Simulation summary

formula & case & theory & remark & computed mean in-gap impurity-band position ⟨E_IB⟩ − E_VBM (minority spin) [eV] & computed lower edge of the minority-spin impurity band in the gap relative to the VBM [eV] & computed energy above E_v of the top of the minority-spin impurity band in the band gap [eV] & minority-spin in-gap impurity band filling [%] & in-gap IB weight on Te (minority spin, ↓) [%] & weight on the first coordination shell of Te of the minority-spin impurity band (IB) within the bandgap [%] \\
\hline
crystalline InGaZnO4 (R3m) at a substitutional Te doping level of 1.4×10²¹/cm³ (Ga-site fraction 11.1%) & crystal with Ga and Zn in separate layers, periodic array of neutral dopants, at the undoped r2SCAN lattice, site symmetry m, no spin-orbit coupling & DFT (r2SCAN) & not checked against measurements; another form is close in energy, and other methods may prefer it & 0.54 & 0.23 & 0.61 & 100 & 23 & 54 \\